NiPt6Sn (space group P4/mmm) / DFT (r2SCAN) / states at the Fermi level per eV per atom of its element (Ni 3d): 0.76 / states at the Fermi level per eV per atom of its element (Pt 5d): 0.87 / states at the Fermi level per eV per atom of its element (Sn 5s): 0.12 / states at the Fermi level per eV per atom of its element (Sn 5p): 0.18
Ca2Au4Zn3 (space group Cmce) / DFT (r2SCAN) / states at the Fermi level per eV per atom of its element (Ca 3d): 0.37 / states at the Fermi level per eV per atom of its element (Au 5d): 0.055 / states at the Fermi level per eV per atom of its element (Zn 3d): 0.006